Simulation summary

As measured, Re on GaN has a Schottky barrier for electrons of 0.82 eV (1.5e+17 carriers per cm³, n-type, ideality factor 1.1).
Task: estimate the r2SCAN+rVV10 with HSE06 band edges result for rhenium(10-10) on cubic gallium nitride (100) (remark: this method failed a lab check: a barrier's change between two metals on one substrate).
Answer: electron barrier 0.795 eV and hole barrier 2.21 eV

Q: What does r2SCAN+rVV10 with HSE06 band edges give for I41/amd Sn(110) on F-43m TaRuSb(110) (remark: this method failed a lab check: a barrier's change between two metals on one substrate)?
A: The electron barrier is 0.580 eV and the hole barrier is 0.667 eV.

Q: What does r2SCAN with hybrid band edges give for amorphous Si0.7Er0.3O1.85 on GaN (remark: a learned potential made the glass; this method failed a lab check: barrier for electrons; 4f levels left out)?
A: The electron barrier is 3.38 eV.

Q: What does r2SCAN with HSE06 band edges give for the chromium/germanium(110) interface?
A: The electron barrier is 0.471 eV and the hole barrier is 0.182 eV.

Task: estimate the r2SCAN+rVV10 with HSE06 band edges result for Fm-3m Ir(110) on Pnma Sn2S3(101) (remark: this method failed a lab check: a barrier's change between two metals on one substrate).
Answer: electron barrier 0.444 eV and hole barrier 0.780 eV

Task: estimate the r2SCAN+rVV10 with HSE06 band edges result for rhenium(0001) on beryllium selenide (111)B, lattice match 2 (remark: this method failed a lab check: a barrier's change between two metals on one substrate).
Answer: electron barrier 0.896 eV and hole barrier 2.44 eV

Task: estimate the r2SCAN+rVV10 with HSE06 band edges result for NbGa3(101) on Ca4As2O(001) (remark: this method failed a lab check: a barrier's change between two metals on one substrate).
Answer: electron barrier 0.430 eV and hole barrier 1.43 eV

Q: What does r2SCAN+rVV10 with HSE06 band edges give for diplatinum silicide (101) on aluminum titanate (010) (remark: this method failed a lab check: a barrier's change between two metals on one substrate)?
A: The electron barrier is 1.04 eV and the hole barrier is 3.68 eV.

Q: What does r2SCAN+rVV10 with HSE06 band edges give for tungsten mononitride (10-12) on orthorhombic barium titanate (100) (remark: this method failed a lab check: a barrier's change between two metals on one substrate)?
A: The electron barrier is 0.417 eV and the hole barrier is 3.10 eV.

Q: What does r2SCAN+rVV10 with HSE06 band edges give for iridium(100) on potassium niobate (010) (remark: this method failed a lab check: a barrier's change between two metals on one substrate)?
A: The electron barrier is -0.0290 eV and the hole barrier is 3.32 eV.

Q: What does r2SCAN+rVV10 with HSE06 band edges give for YAg(110) on hafnium trisulfide (001) (remark: this method failed a lab check: a barrier's change between two metals on one substrate)?
A: The electron barrier is 0.0943 eV and the hole barrier is 1.84 eV.

Q: What does r2SCAN+rVV10 with HSE06 band edges give for copper dialuminide (101) on MgMoN2(10-12) (remark: this method failed a lab check: a barrier's change between two metals on one substrate)?
A: The electron barrier is 1.09 eV and the hole barrier is 0.191 eV.

Task: estimate the r2SCAN with HSE06 band edges result for the Yb3Ge5/silicon(111) interface.
Answer: electron barrier 0.266 eV and hole barrier 0.853 eV

Q: What does r2SCAN+rVV10 with HSE06 band edges give for CoSn(0001) on rhombohedral alumina(01-12) (remark: this method failed a lab check: a barrier's change between two metals on one substrate)?
A: The electron barrier is 3.93 eV and the hole barrier is 4.27 eV.

Task: estimate the r2SCAN+rVV10 with HSE06 band edges result for tungsten disilicide (001) on Sr3BiN(100) (remark: this method failed a lab check: a barrier's change between two metals on one substrate).
Answer: electron barrier 0.670 eV

Q: What does r2SCAN+rVV10 with HSE06 band edges give for PrHg(110) on dysprosium oxide (110) (remark: this method failed a lab check: a barrier's change between two metals on one substrate; 4f levels left out)?
A: The electron barrier is 1.05 eV and the hole barrier is 4.45 eV.

Q: What does r2SCAN+rVV10 with HSE06 band edges give for ruthenium(0001) on yttrium orthosilicate (11-1) (remark: this method failed a lab check: a barrier's change between two metals on one substrate)?
A: The electron barrier is 2.70 eV and the hole barrier is 3.86 eV.

Task: estimate the r2SCAN+rVV10 with HSE06 band edges result for Fm-3m Au(110) on Cmcm BaZnOS(011), fit 3 (remark: this method failed a lab check: a barrier's change between two metals on one substrate).
Answer: electron barrier 2.05 eV and hole barrier 1.33 eV

Task: estimate the r2SCAN+rVV10 with HSE06 band edges result for lead tungstate (101) (scheelite structure) with a silver(111) overlayer.
Answer: electron barrier 1.85 eV

Q: What does r2SCAN with hybrid band edges give for amorphous beryllium oxide on 4H-SiC (remark: a learned potential made the glass; this method failed a lab check: barrier for electrons)?
A: The electron barrier is 2.53 eV.

Task: estimate the r2SCAN+rVV10 with HSE06 band edges result for SmRh(100) on palladium disulfide (001) (remark: this method failed a lab check: a barrier's change between two metals on one substrate; 4f levels left out).
Answer: electron barrier 0.406 eV and hole barrier 0.500 eV

Q: What does r2SCAN+rVV10 with HSE06 band edges give for scandium monoselenide (100) on TiPtSn(100) (remark: this method failed a lab check: a barrier's change between two metals on one substrate)?
A: The electron barrier is 0.684 eV and the hole barrier is 0.522 eV.

Task: estimate the r2SCAN+rVV10 with HSE06 band edges result for 1L germanium selenide/niobium(100) (remark: the sheet didn't stay whole; this method failed a lab check: a barrier's change between two contacts, against spectra).
Answer: electron barrier 0.980 eV and hole barrier 0.890 eV

Task: estimate the r2SCAN+rVV10 with HSE06 band edges result for yttrium oxide (110) (bixbyite structure) with a rhodium(001) overlayer.
Answer: electron barrier 2.59 eV

As measured, Pt on SiO2 (amorphous) has a Schottky barrier for electrons of 4.3 eV (film, internal photoemission).
Q: What does r2SCAN+rVV10 with HSE06 band edges give for silica(110) (rutile structure) with a platinum(111) overlayer?
A: The electron barrier is 4.48 eV.

Task: estimate the r2SCAN+rVV10 with HSE06 band edges result for titanium nitride (100) on Na3AgO2(110) (remark: this method failed a lab check: a barrier's change between two metals on one substrate).
Answer: electron barrier 0.248 eV and hole barrier 2.05 eV

Task: estimate the r2SCAN+rVV10 with HSE06 band edges result for 1L platinum diselenide/zirconium silicon sulfide (remark: this method failed a lab check: a barrier's change between two contacts, against spectra).
Answer: electron barrier 0.827 eV and hole barrier 0.914 eV

Experiment gives Au on ZnTe a Schottky barrier for holes of 0.65 eV (p-type).
Task: estimate the r2SCAN+rVV10 with HSE06 band edges result for Fm-3m Au(111) on F-43m ZnTe(110) (remark: this method failed a lab check: a barrier's change between two metals on one substrate).
Answer: electron barrier 1.24 eV and hole barrier 0.792 eV

Q: What does r2SCAN+rVV10 with HSE06 band edges give for aluminum(110) on NaInSe2(10-14) (remark: this method failed a lab check: a barrier's change between two metals on one substrate)?
A: The electron barrier is 0.187 eV and the hole barrier is 1.59 eV.

Task: estimate the r2SCAN+rVV10 with HSE06 band edges result for Fm-3m Au(110) on R3c BaB2O4(11-20) (remark: this method failed a lab check: a barrier's change between two metals on one substrate).
Answer: electron barrier 3.46 eV and hole barrier 3.26 eV

Task: estimate the r2SCAN+rVV10 with HSE06 band edges result for Pm-3m SrTl(111) on P-3m1 Er2O2Se(0001) (remark: this method failed a lab check: a barrier's change between two metals on one substrate; 4f levels left out).
Answer: electron barrier 0.849 eV and hole barrier 2.13 eV

Task: estimate the r2SCAN+rVV10 with HSE06 band edges result for lanthanum scandate (100) (orthorhombic perovskite structure) with a CuAu(101) overlayer.
Answer: electron barrier 2.85 eV